{"compound": "BaCu2Ga5", "space_group": "Immm", "method": "r²SCAN", "remark": "metallic, and in good metals electrons carry most of the heat", "bulk over shear modulus": 1.67, "longitudinal sound speed [km/s]": 4.21, "transverse sound speed [km/s]": 2.43, "mean sound speed [km/s]": 2.69, "Debye temperature [K]": 302, "minimum lattice thermal conductivity [W/(m K)]": 0.72}
{"compound": "ordered Rb0.25K0.75NO3", "space_group": "R32", "method": "r²SCAN", "electrons per atom (filled shells, Rb 4p)": 6.0, "band centre from the valence band top (filled shells, Rb 4p) [eV]": -8.74, "electrons per atom (filled shells, K 3p)": 6.0, "band centre from the valence band top (filled shells, K 3p) [eV]": -11.48, "electrons per atom (filled shells, N 2p)": 1.8, "band centre from the valence band top (filled shells, N 2p) [eV]": -7.69}
{"compound": "SrPd3Pt2", "space_group": "P6/mmm", "method": "r²SCAN", "reflectance (450 nm) [%]": 59, "reflectance (550 nm) [%]": 64, "reflectance (633 nm) [%]": 61, "reflectance (650 nm) [%]": 63}
{"compound": "Ca3PtO6", "space_group": "R-3", "method": "r²SCAN", "nearest neighbours (Pt–O) [Å]": 1.96, "nearest neighbours (Ca–O) [Å]": 2.29}
{"compound": "RbKCl2F2", "space_group": "I4mm", "method": "r²SCAN", "energy above hull [meV/atom]": 5, "cohesive energy [eV/atom]": 3.00, "density [g/cm³]": 2.77}
{"compound": "Hg2BeTe3", "space_group": "Cmc21", "method": "r²SCAN+rVV10", "bulk over shear modulus": 2.45, "longitudinal sound speed [km/s]": 3.18, "transverse sound speed [km/s]": 1.64, "mean sound speed [km/s]": 1.83, "Debye temperature [K]": 176, "minimum lattice thermal conductivity [W/(m K)]": 0.37}
{"compound": "Y2ScZrN4", "space_group": "P2/m", "method": "r²SCAN", "bulk modulus [GPa]": 203}
{"compound": "C7H7Ag2BrO8S", "space_group": "P-1", "method": "r²SCAN+rVV10", "mean Bader basin volume (Ag) [Å³]": 21.3, "mean Bader basin volume (H) [Å³]": 2.9, "mean Bader basin volume (C) [Å³]": 9.0, "mean Bader basin volume (O) [Å³]": 15.6, "mean Bader basin volume (S) [Å³]": 5.0, "mean Bader basin volume (Br) [Å³]": 34.4}
{"compound": "SrIr4Ga6", "space_group": "P-6m2", "method": "r²SCAN", "interband ε2 (0.5 eV)": 71, "interband ε2 (0.75 eV)": 64, "interband ε2 (1 eV)": 56, "interband ε2 (1.25 eV)": 44, "interband ε2 (1.5 eV)": 28, "interband ε2 (2 eV)": 20}
{"compound": "CaMg2In", "space_group": "Pmmn", "method": "r²SCAN", "energy of formation [eV per atom]": -0.28}
{"compound": "MgIrGa2", "space_group": "P21/c", "method": "r²SCAN", "calculated least direct gap [eV]": 0.23, "calculated band gap with spin-orbit coupling [eV]": 0.10}
{"compound": "CoPt3", "space_group": "Pmm2", "method": "r²SCAN", "states at Fermi level with spin-orbit coupling [per eV per atom]": 1.05, "cohesive energy with spin-orbit coupling [eV/atom]": 5.04}